DFT results

Cu8CaBaAs4 (C2/m, no. 12); MACE-MPA-0 (machine-learned potential); ΔE_f: -0.32 eV atom⁻¹
FeCr5 (Cmmm, no. 65); DFT-LDA (remark: doubtful: it includes the strain energy of another functional's geometry); ΔE_f: 0.25 eV atom⁻¹
ordered Sn1.5Ge0.5N (P63/mmc, no. 194); hybrid DFT (HSE06) (remark: doubtful: it includes the strain energy of another functional's geometry); ΔE_f: 0.57 eV atom⁻¹
Ag3LiC4N4S4 (P1, no. 1); DFT (r2SCAN) (remark: doubtful: it includes the strain energy of another functional's geometry); ΔE_f: 0.02 eV atom⁻¹
CdNiMg2 (Fm-3m, no. 225); RPA@r2SCAN; ΔE_f: -0.05 eV atom⁻¹
Sn3CdSe2Te2 (R3m, no. 160); DFT (r2SCAN); ΔE_f: -0.37 eV atom⁻¹
Ni3Ag3Sn2 (P4mm); DFT (PBEsol); ΔE_f: -0.05 eV atom⁻¹
Co3NiSe4S4 (C2/m); rVV10; ΔE_f: -0.36 eV atom⁻¹
Co3GeSi (Cmcm); DFT (PBEsol); ΔE_f: -0.27 eV atom⁻¹
Pb2CaBa3O8 (P-3m1, no. 164); hybrid DFT (HSE06); ΔE_f: -1.96 eV atom⁻¹
Co2PtFe4 (I4mm); SevenNet-l3i5 (machine-learned potential); ΔE_f: -0.07 eV atom⁻¹
In5BAs4Sb2 (P3m1, no. 156); SG4; ΔE_f: 0.16 eV atom⁻¹
Ag2CsPS4 (I-42m, no. 121); DFT (PBEsol); ΔE_f: -0.47 eV atom⁻¹
Rh2YP2 (P4/nmm, no. 129); OFR2 (remark: doubtful: it includes the strain energy of another functional's geometry); ΔE_f: -1.12 eV atom⁻¹
AuCo3Hf4 (Pm, no. 6); hybrid DFT (HSE06); ΔE_f: -0.16 eV atom⁻¹
Cu4Ru3 (R3m, no. 160); DFT (PBEsol); ΔE_f: 0.19 eV atom⁻¹
Nb3B2 (P4/mbm); PET-MAD-S 1.6 (machine-learned potential); ΔE_f: -0.73 eV atom⁻¹
WTiCrC3 (P-6m2), P-6m2 order with 14% unlike pairs; r2SCAN-L (remark: doubtful: it includes the strain energy of another functional's geometry); ΔE_f: -0.12 eV atom⁻¹
Al2TiTa2W3 (Pm, no. 6); DFT-LDA (remark: doubtful: it includes the strain energy of another functional's geometry); ΔE_f: -0.12 eV atom⁻¹
GaHg2AuTe4 (I-4, no. 82); hybrid DFT (HSE06); ΔE_f: -0.29 eV atom⁻¹
rutile plumbic oxide; TPSS (remark: doubtful: it includes the strain energy of another functional's geometry); ΔE_f: -0.84 eV atom⁻¹ [expt.: formation enthalpy -277.4 kJ/mol (tetragonal, 298 K)]
Cd5S2Se3 (I4/mmm); DFT-LDA (remark: doubtful: it includes the strain energy of another functional's geometry); ΔE_f: -0.53 eV atom⁻¹
Pt4BaO8 (R-3m, no. 166); DFT (PBEsol); ΔE_f: -0.79 eV atom⁻¹
Ca2Si3O8 (C2/m, no. 12); MACE-MPA-0 (machine-learned potential); ΔE_f: -2.98 eV atom⁻¹